First-principles data

Formula & Symmetry & System & Functional & Exothermicity of the F2 uptake reaction [eV per molecule] & F2 uptake by weight in the first reaction step [%] \\
\hline
Zr5Sn3Ge & P63/mcm & - & r2SCAN & 9.46 & 34.4 \\
Zr5GeSb3 & P6_3/mcm & - & r2SCAN & 9.43 & 19.8 \\
Zr2Mo3Al & P6_3/mmc & - & r2SCAN & 9.97 & 30.6 \\
C15 ZrMo2 & - & - & r2SCAN & 9.92 & 26.8 \\
Hf9Re4Co & P6_3/mmc & - & r2SCAN & 10.06 & 17.3 \\
AgF2 & Cmce & species: F2 & r2SCAN & 1.48 & 6.5 \\